Calculated properties

Formula & Space group & System & Theory & Remark & Result \\
\hline
monoclinic Al$_{2}$SeSBr$_{2}$ & Pm & - & r²SCAN+D3(BJ) & - & median energy of the optical transitions 7.719 eV \\
tetragonal TiTaV$_{2}$Ge$_{2}$ & P4mm & - & r²SCAN & - & lattice constant a 3.575 Å; lattice constant c 7.075 Å; density 8.740 g/cm³; mean distance to the nearest neighbour 2.577 Å; mean distance from Ti to its 5 nearest neighbours 2.636 Å \\
tetragonal Hf$_{2}$Ge & I4/mcm & - & GGA-PBEsol & doubtful & density of states within about 0.4 eV of the Fermi level 0.443 states/eV per atom \\
orthorhombic CuAgSc$_{2}$S$_{4}$ & P222$_{1}$ & superlattice with 2/2 periodicity & GGA-PBEsol & - & median energy of the optical transitions 3.914 eV \\
monoclinic Ni$_{3}$Pd$_{3}$Sn$_{2}$ & P2$_{1}$/m & superlattice with 2/2 periodicity & MACE-MPA-0 (machine-learned potential) & - & bulk modulus 144 GPa \\
hexagonal YTaN$_{2}$ & P6$_{3}$/mmc & - & HSE & - & calculated band gap 0.00 eV \\
orthorhombic TaSi$_{2}$ & Fddd & - & HSE & - & density of states within about 0.4 eV of the Fermi level 0.200 states/eV per atom \\
Ta5Nb5Mn2 & Pmmm & 1 + 1 superlattice & MS2 & doubtful: it includes the strain energy of another functional's geometry & energy of formation -0.02 eV per atom \\